## monoclinic Cu3AuO2 (P2)
r2SCAN+rVV10 results
hole mass (harmonic mean over directions): 0.394 m_e

## H2HgF4 (C2/m)
r2SCAN+D3(BJ) results
remark: doubtful
hole mass (harmonic mean over directions): 3.859 m_e

## monoclinic ScLiK2I3Br3 (Cm)
GGA-PBEsol results
remark: doubtful
hole mass (harmonic mean over directions): 1.226 m_e

## tetragonal Al3In2PAs4 (I-4m2)
LDA results
hole mass (harmonic mean over directions): 0.168 m_e
shear modulus (Hill average): 36.76 GPa
Young's modulus (Hill average): 93.99 GPa
elastic constant C11: 128.5 GPa
elastic constant C12: 31.37 GPa

## monoclinic PbIn2HgCl4 (C2/m)
GGA-PBEsol results
hole mass (harmonic mean over directions): 0.528 m_e
shear modulus (Hill average): 8.16 GPa
Young's modulus (Hill average): 21.62 GPa
Poisson's ratio (Hill average): 0.325
longitudinal speed of sound in a polycrystal: 2.347 km/s

## rhombohedral AlGa2ScO6 (R-3)
r²SCAN results
hole mass (harmonic mean over directions): 2.466 m_e

## SrYAgTe3 (Cmcm)
r2SCAN+SOC results
hole mass (harmonic mean over directions): 0.313 m_e

## monoclinic ordered MoS1.75Se0.25 (Cm)
optPBE-vdW results
hole mass (harmonic mean over directions): 0.887 m_e

## CdHgZn2Te2Se2 (P2)
r²SCAN results
hole mass (harmonic mean over directions): 0.166 m_e
highest zone-centre vibration of the computed cell: 189.2 cm⁻¹
energy of mixing from CdHgZn2Se4 and CdHgZn2Te4 in the P-42m structure: 17.14 meV/atom

## Cs2PbCl6 (P-3m1)
GGA-PBEsol results
remark: doubtful
hole mass (harmonic mean over directions): 2.295 m_e

## rhombohedral NbAu3Se3Te (R3m)
WC results
hole mass (harmonic mean over directions): 0.434 m_e

## monoclinic Hf2H4SeS3 (Cm)
r2SCAN+D3(BJ)-ATM results
hole mass (harmonic mean over directions): 0.358 m_e

## CsAgF2 (R-3m)
mTASK results
remark: doubtful
hole mass (harmonic mean over directions): 6.073 m_e

## MgCdZn4Se2Te4 (C222)
r2SCAN+SOC results
hole mass (harmonic mean over directions): 0.250 m_e

## monoclinic AlIn3Sb2As2 (C2)
r²SCAN results
hole mass (harmonic mean over directions): 0.085 m_e

## AlGa3Se6 (P1)
r²SCAN results
remark: doubtful
hole mass (harmonic mean over directions): 0.608 m_e